gaseous GaPhCl2, name: dichloro(phenyl)gallium by binary-encounter-Bethe (BEB) theory on Hartree-Fock orbitals with an ωB97M-V threshold (remark: this method missed its lab check) => maximum total ionisation cross section by electron impact 20.4 Å²
gaseous PCl2(NHMe), name: dichloro(methylamino)phosphine by binary-encounter-Bethe (BEB) theory on Hartree-Fock orbitals with an ωB97M-V threshold (remark: this method missed its lab check) => maximum total ionisation cross section by electron impact 14.1 Å²
gaseous InMe(NMe2)2, name: bis(dimethylamido)(methyl)indium by binary-encounter-Bethe (BEB) theory on G0W0 levels//ωB97X-D3(BJ) (remark: this method missed its lab check) => maximum total ionisation cross section by electron impact 25.7 Å²
gaseous PH2(SMe), name: (methanethiolato)phosphine by binary-encounter-Bethe (BEB) theory on G0W0 levels//ωB97X-D3(BJ) (remark: this method missed its lab check) => maximum total ionisation cross section by electron impact 11.8 Å²
gaseous ZrO2, name: zirconium dioxide by binary-encounter-Bethe (BEB) theory on G0W0 levels//ωB97X-D3(BJ) (remark: not checked against measurements) => maximum total ionisation cross section by electron impact 9.28 Å², electron energy at the ionization cross section maximum 80 eV
gaseous AlHMeCl, name: chlorohydrido(methyl)aluminium by binary-encounter-Bethe (BEB) theory on Hartree-Fock orbitals with an ωB97M-V threshold (remark: this method missed its lab check) => maximum total ionisation cross section by electron impact 9.44 Å²
gaseous Pt(CO)3(NH3), name: amminetricarbonylplatinum by binary-encounter-Bethe (BEB) theory on G0W0 levels//ωB97X-D3(BJ) (remark: not checked against measurements) => maximum total ionisation cross section by electron impact 19.9 Å², electron energy at the ionization cross section maximum 82 eV
gaseous ZnMe2(py), name: dimethyl(pyridine)zinc by binary-encounter-Bethe (BEB) theory on G0W0 levels//ωB97X-D3(BJ) (remark: this method missed its lab check) => maximum total ionisation cross section by electron impact 22.5 Å²
gaseous PtMe, name: methylplatinum by binary-encounter-Bethe (BEB) theory on G0W0 levels//ωB97X-D3(BJ) (remark: not checked against measurements) => maximum total ionisation cross section by electron impact 11.9 Å², electron energy at the ionization cross section maximum 68 eV
gaseous TeBr2, name: tellurium dibromide by binary-encounter-Bethe (BEB) theory on G0W0 levels//ωB97X-D3(BJ) (remark: this method missed its lab check) => maximum total ionisation cross section by electron impact 14.2 Å²
gaseous MeC≡CMe, name: 2-butyne by binary-encounter-Bethe (BEB) theory on G0W0 levels//ωB97X-D3(BJ) (remark: this method missed its lab check) => maximum total ionisation cross section by electron impact 10.4 Å²
gaseous Sn(OH)(dmap), name: (1-dimethylamino-2-propoxo)(hydroxo)tin by binary-encounter-Bethe (BEB) theory on G0W0 levels//ωB97X-D3(BJ) (remark: this method missed its lab check) => maximum total ionisation cross section by electron impact 24.9 Å²
gaseous W(CO)5(NCMe), name: (acetonitrile)pentacarbonyltungsten by binary-encounter-Bethe (BEB) theory on G0W0 levels//ωB97X-D3(BJ) (remark: not checked against measurements) => maximum total ionisation cross section by electron impact 29.0 Å², electron energy at the ionization cross section maximum 81 eV
gaseous Sb(CF3), name: (trifluoromethyl)antimony by binary-encounter-Bethe (BEB) theory on G0W0 levels//ωB97X-D3(BJ) (remark: this method missed its lab check) => maximum total ionisation cross section by electron impact 9.25 Å²
gaseous RhCp(vtms), name: (cyclopentadienyl)(vinyltrimethylsilane)rhodium by binary-encounter-Bethe (BEB) theory on G0W0 levels//ωB97X-D3(BJ) (remark: not checked against measurements) => maximum total ionisation cross section by electron impact 39.5 Å², electron energy at the ionization cross section maximum 70 eV
gaseous Ni(CO)2(NCMe), name: (acetonitrile)dicarbonylnickel by binary-encounter-Bethe (BEB) theory on G0W0 levels//ωB97X-D3(BJ) (remark: not checked against measurements) => maximum total ionisation cross section by electron impact 16.6 Å², electron energy at the ionization cross section maximum 96 eV